First-principles data

r²SCAN0 gives Mn₂P₂S₃Se₃ [R3, rhombohedral] a net magnetization of 0.0 μ_B/atom.
PBEsol predicts that HfVC [Pnma] has an enthalpy of formation of -0.5 eV/atom.
PBE predicts that SnSi₄Ge₅ [I-4m2, tetragonal] has a cell volume per atom of 23 A^3/atom.
LDA gives Fe₃Co₃PtNi₅ [Pm, monoclinic] a net magnetization of 1.3 μ_B/atom.